Compound, Symmetry, Theory, Result
GeMgSe4Zn, #82, DFT-r2SCAN, "minimum optical phonon frequency ω_min at the Γ point (imaginary modes negative) 70.40 cm-1; average high-frequency dielectric constant 5.696; n_avg (long-wavelength limit, mean over directions) 2.387; signed birefringence (n_ε − n_ω) 0.059"
ScSe (scandium monoselenide), #216, DFT-PBEsol, density of states N(E) averaged over approximately E_F ± 0.2 eV 0.662 states/eV per atom; mean magnitude of the group velocity on the Fermi surface 4.165 10⁵ m/s; Drude plasma energy ħω_p averaged over directions 3.450 eV; direction-averaged resistivity scaling figure of merit (ρ_0λ) 17.89 10⁻¹⁶ Ω m²; total energy with respect to the P63/mmc structure 445.6 meV atom⁻¹